Computed values

Task: estimate the r2SCAN result for a (010) slab of Pd3Sn4 (No. 12) (Pd3Sn4 termination above Pd3Sn4).
Answer: direction-averaged surface stress (tensile positive) 1.3 N/m

Q: What does r2SCAN give for the (0001) surface of Mg2NbRh3 (P-3m1) (ending in Rh over Mg and, on the other side, ending in Mg over Rh)?
A: The average surface energy is 1.87 J/m^2 and the mean tensile surface stress averaged over in-plane directions is 1.0 N/m.

Task: estimate the RPA+ on r²SCAN's orbitals result for Br migration by the interstitial mechanism in ZnSe (zinc-blende, charge -1) (remark: this method missed its lab check).
Answer: activation energy for 3D migration 0.25 eV

Q: What does r²SCAN+rVV10 give for CuTe (P4/nmm)?
A: The shortest Cu–Te bond length is 2.58 Å.